According to r²SCAN+rVV10, the band of the bend of OH bonded to Si (mixed with the motion of the slab's own bonds; the 3rd highest in wavenumber of 3 such; one mode per cell) at the reacting site after the step O-H* + O-MoCl4* → (O)2MoCl3* + HCl (earlier: MoCl5 binds at O-H and loses Cl as HCl) on OH-terminated amorphous SiO$_{2}$ (4.1 OH nm⁻²) (slab model with a cell area of 1.5 nm²) (remark: one small patch, and a learned potential made the glass; the product may have lower forms) has a proportion of the band due to the named motion of 66 %.